DFT results

DFT-r2SCAN predicts that CaB₁₂ (space group Fm3̄m, No. 225) has a G-modulus of 197 GPa, a modulus of elasticity of 449 GPa, a Poisson's ratio (μ) of 0.14, a ρ of 2.67 g/cm³, a bulk modulus under hydrostatic loading of 206 GPa and a universal anisotropic index of 0.24.
DFT-r2SCAN gives α-Na₂PtO₃ a G-modulus of 60.6 GPa, a modulus of elasticity of 154 GPa, a Poisson's ratio (μ) of 0.27, a ρ of 7.16 g/cm³, a bulk modulus under hydrostatic loading of 108 GPa and a universal anisotropic index of 0.51.
DFT-r2SCAN gives AgAlGeO₄ (space group I4̄, No. 82) a G-modulus of 26.3 GPa, a modulus of elasticity of 71.0 GPa, a Poisson's ratio (μ) of 0.35, a ρ of 4.50 g/cm³, a bulk modulus under hydrostatic loading of 78.3 GPa and a universal anisotropic index of 0.37.
DFT-r2SCAN gives AgTeO₄ (space group P2₁/c, No. 14) a G-modulus of 67.9 GPa, a modulus of elasticity of 173 GPa, a Poisson's ratio (μ) of 0.27, a ρ of 6.97 g/cm³, a bulk modulus under hydrostatic loading of 111 GPa and a universal anisotropic index of 2.0.
DFT-r2SCAN predicts that HgMo₆S₈ (space group R3̄, No. 148) has a G-modulus of 26.6 GPa, a modulus of elasticity of 70.8 GPa, a Poisson's ratio (μ) of 0.33, a ρ of 6.11 g/cm³, a bulk modulus under hydrostatic loading of 62.4 GPa and a universal anisotropic index of 4.3.
r2SCAN+rVV10 gives Ba2CaSnTe4 (space group P2/m) a G-modulus of 21.0 GPa, a modulus of elasticity of 53.1 GPa, a Poisson's ratio (μ) of 0.26, a ρ of 5.23 g/cm³, a bulk modulus under hydrostatic loading of 37.3 GPa and a universal anisotropic index of 1.8.
DFT-r2SCAN gives Hf3AuC (space group Cmcm) a G-modulus of 89.5 GPa, a modulus of elasticity of 228 GPa, a Poisson's ratio (μ) of 0.27, a ρ of 14.2 g/cm³, a bulk modulus under hydrostatic loading of 168 GPa and a universal anisotropic index of 0.13.
DFT-r2SCAN predicts that Sr₂TiO(AsO₄)₂ (space group Cc, No. 9) has a G-modulus of 47.4 GPa, a modulus of elasticity of 122 GPa, a Poisson's ratio (μ) of 0.29, a ρ of 4.67 g/cm³, a bulk modulus under hydrostatic loading of 92.7 GPa and a universal anisotropic index of 0.72.
r2SCAN+U predicts that MnTiSb₂O₈ (space group Cmmm, No. 65) has a G-modulus of 96.9 GPa, a modulus of elasticity of 249 GPa, a Poisson's ratio (μ) of 0.28, a ρ of 5.73 g/cm³, a bulk modulus under hydrostatic loading of 184 GPa and a universal anisotropic index of 1.6.
DFT-r2SCAN predicts that Ba₃Zn₂In₉ (space group Immm, No. 71) has a G-modulus of 19.5 GPa, a modulus of elasticity of 50.0 GPa, a Poisson's ratio (μ) of 0.28, a ρ of 6.58 g/cm³, a bulk modulus under hydrostatic loading of 38.0 GPa and a universal anisotropic index of 0.44.
DFT-r2SCAN gives Y₂CuO₄ (space group I4/mmm, No. 139) a G-modulus of 68.9 GPa, a modulus of elasticity of 181 GPa, a Poisson's ratio (μ) of 0.31, a ρ of 5.90 g/cm³, a bulk modulus under hydrostatic loading of 157 GPa and a universal anisotropic index of 2.8.
r2SCAN+rVV10 predicts that K₃Ag₃As₂ (space group R3̄m, No. 166) has a G-modulus of 13.5 GPa, a modulus of elasticity of 35.1 GPa, a Poisson's ratio (μ) of 0.30, a ρ of 4.57 g/cm³, a bulk modulus under hydrostatic loading of 29.2 GPa and a universal anisotropic index of 2.2.
r2SCAN+U predicts that Sr₃Ti₂MoO₉ (space group C2/m, No. 12) has a G-modulus of 100 GPa, a modulus of elasticity of 254 GPa, a Poisson's ratio (μ) of 0.27, a ρ of 5.39 g/cm³, a bulk modulus under hydrostatic loading of 184 GPa and a universal anisotropic index of 0.23.
DFT-r2SCAN predicts that MgAgAs (space group F4̄3m, No. 216) has a G-modulus of 26.8 GPa, a modulus of elasticity of 71.0 GPa, a Poisson's ratio (μ) of 0.32, a ρ of 5.54 g/cm³, a bulk modulus under hydrostatic loading of 67.1 GPa and a universal anisotropic index of 0.12.
DFT-r2SCAN predicts that Zr₃Cu₂Zn (space group P4/mmm, No. 123) has a G-modulus of 36.0 GPa, a modulus of elasticity of 98.0 GPa, a Poisson's ratio (μ) of 0.36, a ρ of 7.30 g/cm³, a bulk modulus under hydrostatic loading of 117 GPa and a universal anisotropic index of 0.93.
DFT-r2SCAN gives HfFe4Sn (space group F-43m) a G-modulus of 58.0 GPa, a modulus of elasticity of 141 GPa, a Poisson's ratio (μ) of 0.22, a ρ of 9.80 g/cm³, a bulk modulus under hydrostatic loading of 82.6 GPa and a universal anisotropic index of 0.94.
r2SCAN+rVV10 predicts that C₂₀H₃₄N₆NiO₄ (space group P1̄, No. 2) has a G-modulus of 8.2 GPa, a modulus of elasticity of 21.1 GPa, a Poisson's ratio (μ) of 0.29, a ρ of 1.53 g/cm³, a bulk modulus under hydrostatic loading of 14.3 GPa and a universal anisotropic index of 4.1.
DFT-r2SCAN gives Sr3Cu3(PO4)4 (space group P21/c) a G-modulus of 40.6 GPa, a modulus of elasticity of 102 GPa, a Poisson's ratio (μ) of 0.26, a ρ of 4.04 g/cm³, a bulk modulus under hydrostatic loading of 69.5 GPa and a universal anisotropic index of 0.29.
DFT-r2SCAN predicts that Ca₂AlGeP (space group P2₁/m, No. 11) has a G-modulus of 29.3 GPa, a modulus of elasticity of 74.5 GPa, a Poisson's ratio (μ) of 0.27, a ρ of 2.95 g/cm³, a bulk modulus under hydrostatic loading of 53.7 GPa and a universal anisotropic index of 0.94.
r2SCAN+rVV10 gives La₂CoN (space group Immm, No. 71) a G-modulus of 22.2 GPa, a modulus of elasticity of 58.8 GPa, a Poisson's ratio (μ) of 0.32, a ρ of 6.09 g/cm³, a bulk modulus under hydrostatic loading of 48.6 GPa and a universal anisotropic index of 4.5.
DFT-r2SCAN predicts that Sr₈Pd₂Pt (space group C2/m, No. 12) has a G-modulus of 11.1 GPa, a modulus of elasticity of 28.7 GPa, a Poisson's ratio (μ) of 0.29, a ρ of 4.13 g/cm³, a bulk modulus under hydrostatic loading of 23.1 GPa and a universal anisotropic index of 0.70.
DFT-r2SCAN gives CeIrSb (space group Pnma, No. 62) a G-modulus of 46.9 GPa, a modulus of elasticity of 124 GPa, a Poisson's ratio (μ) of 0.32, a ρ of 11.2 g/cm³, a bulk modulus under hydrostatic loading of 111 GPa and a universal anisotropic index of 0.27.
DFT-r2SCAN predicts that Ba₃Al₂SnSi (space group Imm2, No. 44) has a G-modulus of 22.6 GPa, a modulus of elasticity of 55.8 GPa, a Poisson's ratio (μ) of 0.24, a ρ of 4.29 g/cm³, a bulk modulus under hydrostatic loading of 35.0 GPa and a universal anisotropic index of 0.45.
r2SCAN+U gives Na₂MnF₅ (space group P2₁/c, No. 14) a G-modulus of 17.1 GPa, a modulus of elasticity of 45.4 GPa, a Poisson's ratio (μ) of 0.33, a ρ of 3.17 g/cm³, a bulk modulus under hydrostatic loading of 43.2 GPa and a universal anisotropic index of 1.4.